- 4H-SiC, magnesium substituting for silicon (Mg_Si), at a cubic (k) Si lattice site, total spin moment 3 μB in the +1 charge state and 2 μB in the 0 charge state: HSE06 hybrid DFT transition level above valence band (+1/0) 0.32 eV, transition level below conduction band (+1/0) 2.82 eV
- hexagonal MoSi2, silver interstitial (Ag_i): DD-RSH-CAM (remark: an unsure finite-size correction; a charge may not be stable; a lower state may be missing; less sure for a partly filled d or f shell; this method missed its lab check) transition level above valence band (+1/-1) 0.30 eV, transition level below conduction band (+1/-1) 0.07 eV
- 2H-MoS2 (P63/mmc), Sb on S's site: r²SCAN+rVV10 with HSE06 band edges + a hydrogenic model with r²SCAN's band mass (remark: this method missed its lab check) transition level above valence band (0/-1) 0.09 eV, transition level below conduction band (0/-1) 1.39 eV
- bixbyite In2O3, palladium interstitial (Pd_i): G₀W₀@r²SCAN + r²SCAN relaxation energies (remark: a lower state may be missing; less sure for a partly filled d or f shell; an unsure finite-size correction; the host's gap may be too narrow; not converged with the cell's size; not checked against measurements) transition level above valence band (+4/+3) 0.54 eV
- corundum (Al2O3), tantalum interstitial (Ta_i): G₀W₀@r²SCAN + r²SCAN relaxation energies (remark: a lower state may be missing; the guest may have taken a host atom's site; spin-orbit coupling matters here, and is left out; less sure for a partly filled d or f shell; an unsure finite-size correction; the host's gap may be too narrow; not converged with the cell's size; not checked against measurements) transition level above valence band (+5/+4) 3.75 eV, transition level above valence band (+4/+3) 4.86 eV
- 2H-MoSe2, hafnium substituting for molybdenum (Hf_Mo): r²SCAN+rVV10 with HSE06 band edges (remark: spin-orbit coupling matters here, and is left out; less sure for a partly filled d or f shell) transition level above valence band (-1/-2) 0.72 eV, transition level below conduction band (-1/-2) 0.67 eV
- t-ZrO2, fluorine interstitial (F_i): r²SCAN with HSE06 band edges (remark: a lower state may be missing; the host's gap may be too narrow; the carriers probably lie mostly on the host's atoms) transition level above valence band (+3/+1) 1.45 eV, transition level below conduction band (+3/+1) 4.26 eV, transition level above valence band (+1/-1) 1.96 eV, transition level below conduction band (+1/-1) 3.75 eV
- diamond-cubic Ge (Fd-3m), arsenic–phosphorus complex (As_Ge–P_Ge), most stable geometry for each charge state: DD-r²SCAN (remark: the pair may not be bound) transition level above valence band (+1/0) 0.32 eV, pressure coefficient of the transition level's height above the valence band (+1/0) -5 meV/GPa, pressure coefficient of the transition level's depth below the conduction band (+1/0) 54 meV/GPa
- N on O's site in amorphous In-Zn oxide (In:Zn = 1:5), at an O site originally bonded to Zn at 1.94 Å, Zn at 1.94 Å, Zn at 2.03 Å, Zn at 2.14 Å: HSE06 hybrid DFT (remark: a learned potential made the glass; not checked against measurements, and a related check on crystals missed; one site in one model) transition level above valence band (+1/-1) 1.35 eV
- m-HfO2, molybdenum substituting for hafnium (Mo_Hf), net spin moment: 2 μB for charge -2, 1 μB for charge -3: HISS (remark: one charge is never the lowest (negative U); one charge would lose its carrier to a band; this method missed its lab check) transition level above valence band (-2/-3) 6.63 eV, transition level below conduction band (-2/-3) -0.05 eV
- vacancy of W in free-standing monolayer WSSe (Janus 2H): r²SCAN+rVV10 (remark: such values missed their lab check) transition level above valence band (-1/-2) 2.01 eV, transition level below conduction band (-1/-2) -0.16 eV, transition level relative to the vacuum level (-1/-2) -3.65 eV
- substitutional Br on the N site (Br_N) in freestanding monolayer h-BN: r²SCAN+rVV10 + SOC (remark: such values missed their lab check) transition level above valence band (+2/+1) -0.92 eV, transition level relative to the vacuum level (+2/+1) -6.96 eV, transition level above valence band (+1/0) -0.20 eV, transition level relative to the vacuum level (+1/0) -6.24 eV, transition level above valence band (0/-1) 4.71 eV, transition level relative to the vacuum level (0/-1) -1.33 eV